{"formula": "C3H6N10Te3", "sg": "No. 1", "case": "at a pressure of 2 GPa", "xc": "r2SCAN+D3(BJ)", "electronic density of states near the Fermi level (within about 0.4 eV) [states/eV per atom]": 0.131}
{"formula": "NbMo3S2Se6", "sg": "No. 187", "xc": "LDA", "electronic density of states near the Fermi level (within about 0.4 eV) [states/eV per atom]": 0.200}
{"formula": "Nb2WSi3C6", "sg": "No. 156", "xc": "vdW-DF3-opt1", "electronic density of states near the Fermi level (within about 0.4 eV) [states/eV per atom]": 0.391}
{"formula": "TiVSn2S8", "sg": "P-3m1", "case": "-1.2% biaxial strain in the (0001) plane", "xc": "r2SCAN+D3(BJ)", "electronic density of states near the Fermi level (within about 0.4 eV) [states/eV per atom]": 0.237, "spin polarisation in the vicinity of the Fermi level [%]": 72.20, "maximum spin magnetic moment on a single atom [μ_B]": 1.281}
{"formula": "BaCoNi3O8", "sg": "No. 166", "case": "lattice parameters set to CaCoNi3O8 values", "xc": "WC", "electronic density of states near the Fermi level (within about 0.4 eV) [states/eV per atom]": 0.549, "spin polarisation in the vicinity of the Fermi level [%]": 39.20, "maximum spin magnetic moment on a single atom [μ_B]": 0.254}
{"formula": "TaNbCN", "sg": "P21/m", "xc": "BLYP", "electronic density of states near the Fermi level (within about 0.4 eV) [states/eV per atom]": 0.306}
{"formula": "W7Co6", "sg": "No. 166", "case": "+1.2% (10-10) biaxial strain", "xc": "PBEsol", "electronic density of states near the Fermi level (within about 0.4 eV) [states/eV per atom]": 0.915, "E_strain [meV atom⁻¹]": 5.540, "mean in-plane stress (negative in compression) [GPa]": 5.852}
{"formula": "Nb5Si3", "sg": "I4/mcm", "case": "at 8 GPa", "xc": "HSE06", "electronic density of states near the Fermi level (within about 0.4 eV) [states/eV per atom]": 0.316}
{"formula": "anticotunnite Mg2Si", "case": "-1.6% uniaxial deformation along [001]", "xc": "BEEF-vdW", "electronic density of states near the Fermi level (within about 0.4 eV) [states/eV per atom]": 0.201, "E_strain [meV atom⁻¹]": 1.822, "tension-positive uniaxial stress [GPa]": -1.920}
{"formula": "Sr2Mg2SiSn", "sg": "No. 11", "case": "lattice parameters set to Sr2Mg2SiGe values", "xc": "vdW-DF-cx", "electronic density of states near the Fermi level (within about 0.4 eV) [states/eV per atom]": 0.204}
{"formula": "BeAg2GeSe4", "sg": "Ama2", "xc": "r2SCAN", "electronic density of states near the Fermi level (within about 0.4 eV) [states/eV per atom]": 0.383, "total energy with respect to the I-4-ordered phase [meV atom⁻¹]": 126.5}
{"formula": "HfZr2Pd4As4", "sg": "No. 6", "xc": "TPSS", "electronic density of states near the Fermi level (within about 0.4 eV) [states/eV per atom]": 0.239}